DFT results

[r²SCAN] Bi2SeTe2, sheet: electron affinity = 4.43 eV
[r2SCAN+D3(BJ)] BiScTe3, sheet (remark: doubtful): electron affinity = 3.40 eV
[PBEsol] Sn2STe, sheet, in-plane strain: +4%, biaxial: electron affinity = 3.75 eV
[HSE06@PBE] NbReS4, sheet, in-plane strain: +1.6%, biaxial: electron affinity = 4.44 eV
[r²SCAN] HfSnS2Se2, sheet (remark: doubtful): electron affinity = 6.13 eV
[PW91] InSb3Te6, sheet (remark: doubtful): electron affinity = 4.80 eV
[r²SCAN] WMoS2Se2, sheet, in-plane strain: +2.25%, biaxial: electron affinity = 4.41 eV
[HSE06] MoSe2, sheet: electron affinity = 3.58 eV
[r²SCAN] Ge2S3Se, sheet, lattice parameters set to Sn2S3Se values (remark: doubtful): electron affinity = 6.18 eV
[HSE06] CrCl3, sheet: electron affinity = 4.35 eV
[LDA] MgZnPI, sheet (remark: doubtful): electron affinity = 2.49 eV
[PBE+U] MoS3, sheet: electron affinity = 5.55 eV
[HSE06] CrPSe4, sheet, +1.5% biaxial strain in its plane: electron affinity = 4.88 eV
[PBEsol] ZnGa2Se4, sheet: electron affinity = 4.31 eV
[HSE06] MoSSe, sheet, +2% uniaxial strain in its plane, at right angles to a shortest lattice vector (remark: doubtful): electron affinity = 4.34 eV
[PBEsol] InGaTe2, sheet (remark: doubtful): electron affinity = 4.03 eV
[PBE] Y2OSe2, sheet, on the lattice of Bi2OSe2: electron affinity = 4.30 eV
[TPSS] BiSbSTe2, sheet, -0.5% biaxial strain in its plane: electron affinity = 4.35 eV
[PBE] As2Se3, sheet: electron affinity = 4.51 eV
[PW91] W3MoS7Te, sheet, in-plane strain: -1.2%, biaxial (remark: doubtful): electron affinity = 3.59 eV
[PBE] Y2Se3, sheet, lattice parameters set to Bi2Se3 values: electron affinity = 4.52 eV
[PBE] CaH2O2, sheet, in-plane strain: +1.5%, biaxial: electron affinity = 1.24 eV
[PBEsol] WSSe, sheet, uniaxially strained in-plane by +2%, normal to a shortest lattice vector: electron affinity = 3.79 eV
[r²SCAN] TiPtS2Se2, sheet (remark: doubtful): electron affinity = 4.82 eV
[PBEsol] GeBr2, sheet: electron affinity = 4.16 eV
[PBEsol] HfZrS4, sheet: electron affinity = 5.29 eV
[r²SCAN] SnBiSbSe4, sheet (remark: doubtful): electron affinity = 4.96 eV
[LDA] AlBP2, sheet: electron affinity = 3.64 eV
[HSE06@PBE] InGa5Te5Se, sheet, in-plane strain: +2.25%, biaxial (remark: doubtful): electron affinity = 3.98 eV
[PBE] Mo2SeS3, sheet, -1.6% uniaxial strain along the shortest lattice vector: electron affinity = 3.82 eV
[PBEsol] WMoSe4, sheet, lattice parameters set to WMoS4 values: electron affinity = 3.76 eV
[HSEsol] SnGeS2, sheet, lattice parameters set to SnGeSe2 values (remark: doubtful): electron affinity = 3.57 eV